Computed values

AM05 predicts that Zn6GaAl3O12 (No. 8) (remark: doubtful: it includes the strain energy of another functional's geometry) has an E_form of -2.1 eV atom⁻¹.
PBEsol+D3 predicts that HgP2 (No. 96) (remark: doubtful: it includes the strain energy of another functional's geometry) has an E_form of 0.0 eV atom⁻¹.
PBEsol gives Al4PAs3 (No. 8) (under biaxial strain of -0.75% in the (001) plane) a lowest zone-centre optic mode frequency (negative when imaginary) of 68.94 cm-1, a relative permittivity εr (electronic contribution, averaged over directions) of 9.221 and a mean long-wavelength refractive index of 3.037.
PBEsol predicts that Al3GaP4 (No. 8) has a lowest zone-centre optic mode frequency (negative when imaginary) of 88.98 cm-1, a relative permittivity εr (electronic contribution, averaged over directions) of 8.947 and a mean long-wavelength refractive index of 2.991.
LDA predicts that VNbCB (No. 160) (lattice fixed to that of VNbCN) has a mean magnitude of the group velocity on the Fermi surface of 4.012 10⁵ m/s.
SevenNet-l3i5 (machine-learned potential) predicts that Ba3PbO (No. 221) (lattice fixed to that of Sr3PbO) has an aggregate compressional wave velocity VP of 3.946 km/s, a speed of sound (shear waves, polycrystal) of 1.695 km/s and a Debye temperature from elastic wave velocities of 186.8 K.
optB86b-vdW predicts that FeBC (No. 186) (lattice fixed to that of OsBC) has a net magnetic moment μ of 0.9 Bohr magnetons per atom.
WC predicts that zinc-blende GeC (F-43m) has an energy per atom referenced to the Cm structure of -388.5 meV per atom.